First-principles data

c-silicon, vanadium interstitial, charge 0, spin 5/2, about Td symmetry, nucleus: Si with 4 Si at 2.31 to 2.41 Å and 1 V at 2.49 Å, 2.49 Å from the atom with the most spin, mean of 4 alike by HSE06 (remark: the ground state is unsure; the isotropic part lacks core polarization) → ²⁹Si principal hyperfine coupling constant (smallest in magnitude) 5.48 MHz, middle principal silicon-29 HFC value by magnitude 5.48 MHz, ²⁹Si principal hyperfine coupling constant of largest magnitude 8.34 MHz